First-principles data

a-Si3N4 with 4.3 F/nm² and 4.3 NH/nm², reaction Ru(tmm)(CO)3 → Ru(tmm)(CO)2* + CO (Ru(tmm)(CO)3 = tricarbonyl(trimethylenemethane)ruthenium), in-plane cell area 1.16 nm², pressure of the gas 10 Pa
functional: transition-state theory on rev-vdW-DF2//r2SCAN+rVV10
remark: not checked against measurements; its edge-sharing tetrahedra may be unusually reactive; one patch of a glass that a learned potential made; the slab has a lower form; with estimated vibrations
Arrhenius activation energy of desorption of the gaseous product (250 °C): 0.13 eV
log10 of the rate constant of desorption of the gaseous product in s⁻¹ (250 °C): 12.0

solid C8H12Si (SMILES C=C[Si](C=C)(C=C)C=C), molecular crystal, space group Pbca, 8 formula units per primitive cell
functional: r2SCAN+rVV10//rev-vdW-DF2
remark: the same calculation in rev-vdW-DF2 missed its lab check on differences between like compounds
static sublimation energy (no vibrations): 70.2 kJ/mol
sublimation enthalpy at 298 K: 65.6 kJ/mol

wurtzite AlN with substitutional Mg on 18.8% of cations, charge-compensated by N vacancies on 6.25% of the N sublattice, 0 GPa, Al39Mg9N45 quasirandom supercell, single configuration
functional: r2SCAN+rVV10
longitudinal sound speed along c at open circuit: 9.72 km/s

Mo(NH3)(PF3) on Mo/N-terminated β-Mo2N(001)
functional: rev-vdW-DF2
remark: some starts fell apart, so it may be short-lived
net Bader charge on the adsorbate: 0.05 e
work function change on adsorption (one adsorbate per 1.08 nm²): -0.32 eV
highest harmonic wavenumber of the adsorbate: 3441 cm-1

amorphous In-Zn oxide (In:Zn = 1:1), O atom (bonded to 1 In and 3 Zn; 2.84 Å from the defect) at an O vacancy holding one H (charge +1; as H on metal; the missing O was bonded to 1 In and 3 Zn; nearest metals Zn at 1.9 Å, Zn at 2.0 Å, Zn at 2.1 Å, Zn at 2.7 Å and In at 3.0 Å)
functional: LAK on r2SCAN geometries
remark: such values missed their lab check; a learned potential made the glass; includes a lasting rearrangement of the glass
quadrupole coupling C_Q of ¹⁷O: 2.85 MHz

second transition state in the aqueous cleavage of the Ge-N bond of Ge(OH)3-NHGeH3 (a cluster model of germanium oxynitride) by HCl, 3 further explicit waters, etchant at 1 mol/L, its parts already together, associative path; at this point: Ge-N breaks
functional: B3LYP-D4/C-PCM
Ge-N distance (bond to the leaving group): 2.881 Å
magnitude of the imaginary frequency: 105 cm-1

cuprite (copper(I) oxide), chromium at an interstitial site, chemical potentials referenced to the elemental phases
functional: rev-vdW-DF2 with HSE06 band edges
remark: a lower state may be missing; not checked against measurements
formation energy with Fermi level in mid gap: 2.15 eV
most stable charge with Fermi level in mid gap: 0.00 e

gas-phase ion-pair formation e⁻ + SnH2(NMe3) → SnH(NMe3)⁺ + H⁻ + e⁻
functional: ωB97M-V//ωB97X-D3(BJ)
remark: not checked against measurements
thermochemical threshold energy at 0 K: 7.85 eV

fluorine incorporated in place of oxygen in the amorphous InGaZnO4 network, oxygen site, original nearest neighbors: Ga 1.84 Å, Zn 1.96 Å, In 2.19 Å
functional: HSE
remark: a learned potential made the glass; not checked against measurements; one site in one model
reaction energy of filling the O vacancy (negative if favourable) (from ½F2, charge 0 when empty and +1 when filled, Fermi level at the conduction band minimum): -4.87 eV
reaction energy of filling the O vacancy (negative if favourable) (from ½F2, charge +2 when empty and +1 when filled, Fermi level at the conduction band minimum): -4.22 eV

aqueous deprotonation step [TaOF3(OH)(H2O)]⁻ → [TaOF3(OH)2]²⁻ + H⁺
functional: ωB97M-V/SMD//B3LYP-D4 with 12 explicit outer waters
remark: this method missed its lab check; the method's mean absolute error on like measurements is 1.6 log units
pKa at 25 °C: 8.7
standard Gibbs energy of reaction at 25 °C: 49.9 kJ/mol

C6* (chain) → 2 CCC* on Mo(110), chain-C6: a chain of bare carbon atoms
functional: harmonic transition-state theory on RPBE//rev-vdW-DF2
log10 of the forward rate constant in s⁻¹ (200 °C): 0.0
log10 of the forward rate constant in s⁻¹ (300 °C): 2.4
log10 of the forward rate constant in s⁻¹ (400 °C): 4.1
log10 of the backward rate constant in s⁻¹ (300 °C, per site at unit coverages): 0.4

hydroxylated α-Al2O3 (0001) facet with bridge-bonded OH at a surface concentration of 15.3/nm², Zr atom (in C4H12N2Zr; bonded to 2 N, and to 3 O of the surface) of the adsorbed product of the step O-H* + O-Zr(NMe2)3* → (O)2Zr(NMe2)2* + HNMe2 (earlier: Zr(NMe2)4 binds at O-H and loses NMe2 as HNMe2), 0.73 nm⁻² coverage
functional: PBEsol ΔSCF on r2SCAN+rVV10 geometries
remark: not checked against measurements; the product may have lower forms; less sure for a transition metal in a compound
core-level Zr 3d5/2 binding-energy shift (relative to Zr bonded to 4 N in gaseous Zr(NMe2)4): -0.35 eV